atomic Br adlayer on the Mo/Si-terminated (110) surface of tetragonal MoSi$_2$, supercell area of 1.25 nm² / r2SCAN+rVV10//rev-vdW-DF2 (remark: not checked against measurements; the surface itself rearranges) / mean formation energy per adsorbate (8.8 per nm², against Br2(g)): -1.68 eV / mean formation energy per adsorbate (9.6 per nm², against Br2(g)): -1.61 eV / mean formation energy per adsorbate (10.4 per nm², against Br2(g)): -1.44 eV
CH$_3$O overlayer on Rh(111), supercell area of 1.01 nm² / optB88-vdW//rev-vdW-DF2 (remark: at best metastable in rev-vdW-DF2) / mean formation energy per adsorbate (11.9 per nm², against CH4(g), H2O(g) and H2(g)): 1.72 eV
an adlayer of CH3C on Ru(10-15), 1.35 nm² cell / optB88-vdW//rev-vdW-DF2 / mean formation energy per adsorbate (10.3 per nm², against CH4(g) and H2(g)): 1.50 eV / mean formation energy per adsorbate (11.1 per nm², against CH4(g) and H2(g)): 1.66 eV / mean formation energy per adsorbate (11.8 per nm², against CH4(g) and H2(g)): 1.84 eV
CH$_3$O overlayer on Mo(321), supercell area of 1.11 nm² / optB88-vdW//rev-vdW-DF2 (remark: the surface itself rearranges; a forced packing, past saturation) / mean formation energy per adsorbate (16.2 per nm², against CH4(g), H2O(g) and H2(g)): 0.90 eV
an adlayer of BH on Ir(211), 1.09 nm² cell / r2SCAN+rVV10//rev-vdW-DF2 / mean formation energy per adsorbate (0.9 per nm², against BH3(g) and H2(g)): -2.78 eV / mean formation energy per adsorbate (5.5 per nm², against BH3(g) and H2(g)): -2.53 eV / mean formation energy per adsorbate (9.1 per nm², against BH3(g) and H2(g)): -2.34 eV / mean formation energy per adsorbate (11.0 per nm², against BH3(g) and H2(g)): -2.28 eV / mean formation energy per adsorbate (16.4 per nm², against BH3(g) and H2(g)): -2.10 eV / mean formation energy per adsorbate (18.3 per nm², against BH3(g) and H2(g)): -1.98 eV
NH$_2$ overlayer on NiSi(010) (mixed Ni/Si termination, b < a < c), supercell area of 1.16 nm² / RPBE//rev-vdW-DF2 (remark: not checked against measurements) / mean formation energy per adsorbate (0.9 per nm², against NH3(g) and H2(g)): -0.49 eV / mean formation energy per adsorbate (3.5 per nm², against NH3(g) and H2(g)): -0.49 eV / mean formation energy per adsorbate (5.2 per nm², against NH3(g) and H2(g)): -0.44 eV / mean formation energy per adsorbate (6.9 per nm², against NH3(g) and H2(g)): -0.36 eV / mean formation energy per adsorbate (7.8 per nm², against NH3(g) and H2(g)): -0.24 eV
SiCl adlayer on the Co/Si-terminated CoSi$_2$(110) surface, supercell area of 1.21 nm² / optB88-vdW//rev-vdW-DF2 (remark: not checked against measurements; the surface itself rearranges; at best metastable in rev-vdW-DF2; a forced packing, past saturation) / mean formation energy per adsorbate (10.7 per nm², against SiH4(g), HCl(g) and H2(g)): -1.00 eV